chalcopyrite ZnSnP2, substitutional Te impurity at the Zn site, doped with 25% tellurium by DFT-HSE06 -> lattice parameter along the a axis 5.739 Å, lattice parameter c 11.57 Å, mean dopant–neighbour distance over the 4 closest atoms 2.852 Å, change in average atomic volume 4.365 %
Pt2Sn3 in R-3c, substitutional Pb impurity at the Sn site, site fraction 1/18 by DFT-r2SCAN -> lattice parameter along the a axis 6.839 Å, lattice parameter c 17.08 Å, mean dopant–neighbour distance over the 4 closest atoms 2.796 Å, change in average atomic volume 0.551 %
ordered PtSe1.6Te0.4 in P3m1 by r2SCAN+D3(BJ) -> lattice parameter along the a axis 3.803 Å, lattice parameter c 25.62 Å
Sr2MgMoO6 in P-1, Cl substituting for O (site 1 of 3), 1 in 24 by DFT-PBEsol -> lattice parameter along the a axis 5.611 Å, lattice constant b 5.641 Å, lattice parameter c 5.580 Å, mean dopant–neighbour distance over the 2 closest atoms 2.378 Å, change in average atomic volume 3.486 %
ordered Al0.25In0.75As in P-43m, substitutional Si impurity at the As site, site fraction 1/16 by DFT-r2SCAN -> lattice parameter along the a axis 5.993 Å, mean dopant–neighbour distance over the 4 closest atoms 2.535 Å, change in average atomic volume -0.077 %
Mg2AgInSe4 in Cm by DFT-r2SCAN -> lattice parameter along the a axis 15.52 Å, lattice constant b 4.257 Å, lattice parameter c 7.388 Å
Mg2InCr3S8 in R-3m, substitutional Cl impurity at the S site (next to 3 Cr and 1 Mg), site fraction 1/16 by DFT-r2SCAN (remark: not the ground state) -> lattice parameter along the a axis 7.319 Å, lattice parameter c 18.12 Å, mean dopant–neighbour distance over the 4 closest atoms 2.642 Å, change in average atomic volume 1.371 %
TiPd4Au3 in C2/m, substitutional In impurity at the Au site (next to 4 Au and 8 Pd), site fraction 1/12 by DFT-r2SCAN -> lattice parameter along the a axis 5.713 Å, lattice constant b 5.715 Å, lattice parameter c 8.304 Å, mean dopant–neighbour distance over the 12 closest atoms 2.873 Å, change in average atomic volume 0.442 %
Hf2MoFe3 in R-3m, substitutional W impurity at the Mo site, site fraction 1/4 by DFT-PBEsol (remark: not the ground state) -> lattice parameter along the a axis 5.049 Å, lattice parameter c 11.64 Å, mean dopant–neighbour distance over the 6 closest atoms 2.432 Å, change in average atomic volume 0.176 %
Sc2Se3 in P21/m by DFT-HSE06 -> lattice parameter along the a axis 6.739 Å, lattice constant b 3.861 Å, lattice parameter c 9.754 Å, ρ_calc 4.380 g cm⁻³, average nearest-neighbor distance ⟨dNN⟩ 2.643 Å, lattice angle β of the conventional cell 102.5 ° [experiment: Sc2Se3 (Sc2S3 type, orthorhombic, Fddd): density = 4.55 g/cm³ (298 K)]
V4InAlC2 in P-6m2, substitutional Ga impurity at the In site, site fraction 1/4 by DFT-r2SCAN -> lattice parameter along the a axis 2.936 Å, lattice parameter c 13.25 Å, mean dopant–neighbour distance over the 12 closest atoms 2.889 Å, change in average atomic volume -1.419 %
Sc5CCl8 in C2/m by DFT-r2SCAN -> lattice parameter along the a axis 18.00 Å, lattice constant b 3.531 Å, lattice parameter c 12.13 Å
ScPtGa in P-6m2 by DFT-r2SCAN -> lattice parameter along the a axis 4.342 Å, lattice parameter c 3.190 Å
B2 UAs by DFT-PBEsol -> lattice parameter along the a axis 3.448 Å, ρ_calc 12.68 g cm⁻³, average nearest-neighbor distance ⟨dNN⟩ 2.986 Å, separation of the closest pair of atoms 2.986 Å [experiment: UAs (face-centred cubic, Fm-3m): density = 10.77 g/cm³]
Pb7S2Se5 in C2/m by DFT-r2SCAN -> lattice parameter along the a axis 7.495 Å, lattice constant b 4.326 Å, lattice parameter c 24.85 Å
Cu3Zn in I4/mmm, substitutional Ni impurity at the Cu site (site 2 of 2), site fraction 1/24 by DFT-r2SCAN -> lattice parameter along the a axis 3.592 Å, lattice parameter c 7.353 Å, mean dopant–neighbour distance over the 12 closest atoms 2.547 Å, change in average atomic volume -0.419 %
6R-TaS2, substitutional Mo impurity at the Ta site (site 1 of 2), site fraction 1/8 by r2SCAN+D3(BJ) -> lattice parameter along the a axis 3.330 Å, lattice parameter c 35.70 Å, mean dopant–neighbour distance over the 6 closest atoms 2.439 Å, change in average atomic volume -0.845 %
Ti in P6/mmm, Zn at a substitutional site (11-fold site), site fraction 1/36 by DFT-r2SCAN -> lattice parameter along the a axis 4.558 Å, lattice parameter c 2.826 Å, mean dopant–neighbour distance over the 11 closest atoms 2.837 Å, change in average atomic volume -0.371 %
Ba2CuZn3Sn4 in C222 by DFT-r2SCAN -> lattice parameter along the a axis 6.677 Å, lattice constant b 6.683 Å, lattice parameter c 11.23 Å
Sc3PdGa5 in P-62m, substitutional Pb impurity at the Ga site (12-fold site), doped with 10% lead by DFT-r2SCAN -> lattice parameter along the a axis 6.756 Å, lattice parameter c 4.119 Å, mean dopant–neighbour distance over the 12 closest atoms 3.006 Å, change in average atomic volume 3.748 %
Ba5V5O14 in P-3m1, substitutional Br impurity at the O site (2-fold site), site fraction 1/14 by DFT-r2SCAN -> lattice parameter along the a axis 5.815 Å, lattice parameter c 12.62 Å, average distance from the dopant site to its nearest neighbor 2.387 Å, change in average atomic volume 6.391 %
InSb-IV in Cmcm, substitutional Pb impurity at the In site (site 1 of 2), site fraction 1/12 by DFT-PBEsol -> lattice parameter along the a axis 6.053 Å, lattice constant b 6.170 Å, lattice parameter c 17.67 Å, mean dopant–neighbour distance over the 8 closest atoms 3.262 Å, change in average atomic volume 0.950 %
RbBrF2 in R-3m by DFT-HSE06 -> lattice parameter along the a axis 4.596 Å, lattice parameter c 18.35 Å
Ga3Al4As7 in Cm by DFT-r2SCAN -> lattice parameter along the a axis 28.65 Å, lattice constant b 4.015 Å, lattice parameter c 5.669 Å